DFT results

amorphous InGaZnO4, Zn atom (bonded to 4 O; 2.97 Å from the defect) at interstitial H (charge -1; as a hydroxyl; nearest metals Ga at 2.4 Å, Ga at 2.6 Å, Zn at 2.9 Å, In at 2.9 Å and Zn at 3.0 Å) by DFT-r2SCAN (remark: such values missed their lab check; a learned potential made the glass; it may ionize in a larger cell; metals trap two of the electrons, and in HSE06 such forms are almost never as stable as charge +1; includes a lasting rearrangement of the glass) => QCC C_Q for Zn-67 27.4 MHz, η$_{Q}$ 0.80